Simulation summary

r2SCAN predicts that Mg₂Ag₃ (I4/mmm, no. 139) (remark: metallic, and in good metals electrons carry most of the heat) has a bulk over shear modulus of 3.37, a longitudinal sound speed of 3.91 km/s, a transverse sound speed of 1.80 km/s, a mean sound speed of 2.03 km/s, a Debye temperature of 232 K and a minimum lattice thermal conductivity of 0.61 W/(m K). r2SCAN+U predicts that La₂ScTiO₆ (P2₁/c, no. 14) has a bulk modulus of 169 GPa. r2SCAN predicts that CaLaY₄ (C2/m, no. 12) has an energy of formation of 0.05 eV per atom. r2SCAN+rVV10 gives CrTeCl (P3m1, no. 156) an electron density of states mass of 4.3 m_e, an effective density of conduction states at 300 K of 2.2e+20 per cm³, a distance to the next conduction band of its spin of 0.07 eV, a hole mass of 0.82 m_e, a hole density of states mass of 1.8 m_e and an effective density of valence states at 300 K of 5.9e+19 per cm³. r2SCAN gives Fe₃RhO (Pm-3m, no. 221) an absorption of a small sphere in water (400 to 700 nm) of 13 μm²/μm³ and an absorption of a small sphere in water (700 to 1350 nm) of 5.0 μm²/μm³. r2SCAN+rVV10 shifted to the HSE06 gap gives Rb₃Ce₂YTe₆ (C2/m, no. 12) a theoretical onset above band gap of 1.39 eV, an onset of direct absorption at 10 per μm of 4.04 eV, a direct absorption at 589 nm of 0.00 per μm and an efficiency of an ideal solar cell 0.5 μm thick by direct absorption of 3.0 %. r2SCAN predicts that La₃Sn₇ (Cmmm, no. 65) has an energy of formation of -0.67 eV per atom. r2SCAN gives SrSc₅Al₃ (P6₃/mcm, no. 193) a volume of 23.1 Å³ per atom.